Computed values

ordered Al0.5Ga0.5N in P3m1, 3 + 3 superlattice; mBJ; calculated Eg: 3.66 eV
NiFeMn in I4mm; PBEsol (remark: doubtful); near-Fermi-level density of states (DOS, window half-width ≈ 0.4 eV): 1.310 states/eV per atom; spin polarisation in the vicinity of the Fermi level: -15.96 %; maximum spin magnetic moment on a single atom: 1.634 Bohr magnetons
Sb2SeTe2, sheet, two layers, parallel, Te over Te; PBE+D3 (remark: doubtful); electron affinity: 4.90 eV
Pd2Co2GeSi3 in Pm; LDA; near-Fermi-level density of states (DOS, window half-width ≈ 0.4 eV): 0.313 states/eV per atom
bcc Fe; PBE; net magnetic moment μ: 2.17 μB per atom; vs experiment: saturation moment per atom 2.2 μB (bulk)
PdNiSiGe in Pm, 1 + 1 superlattice; MACE-MPA-0 (machine-learned potential); E_form: -0.40 eV per atom
TiNbCuRuAl4 in P-4m2, 2 + 2 superlattice; revPBE; volume: 15.5 Å^3/atom
ordered ZnSe0.5S0.5 in P3m1, 4 + 4 superlattice; PBEsol; volume: 20.8 Å^3/atom
ordered Ga0.5Al0.5As in P3m1; GFN1-xTB (tight binding); volume: 22.8 Å^3/atom
InGaSe2 in Pmn21; PET-OMAD-S (machine-learned potential); arithmetic mean of the Voigt and Reuss shear moduli: 18.39 GPa; Hill-averaged Young's modulus: 45.52 GPa; maximum phonon frequency at Γ (simulation cell): 257.8 1/cm; ν_VRH: 0.237; longitudinal wave velocity of the polycrystalline aggregate: 3.001 km/s; transverse sound velocity vt of the polycrystalline aggregate: 1.761 km/s
HfSe2, free-standing 2D crystal, two layers, parallel, Se over Se; PBE+D3(BJ); IP: 5.46 eV
half-Heusler LaPtBi in F-43m; PET-OMat-S (machine-learned potential); volume: 28.2 Å^3/atom
AuPt in P4/mmm, 1 + 1 superlattice; WC; volume: 16.3 Å^3/atom
NiSi2 in Fm-3m; LDA; near-Fermi-level density of states (DOS, window half-width ≈ 0.4 eV): 0.286 states/eV per atom
SnGe2 in Imma; PBE; volume: 27.8 Å^3/atom
WS2, sheet, two layers, turned 180°, S over S; HSE06@PBE; electron affinity: 3.51 eV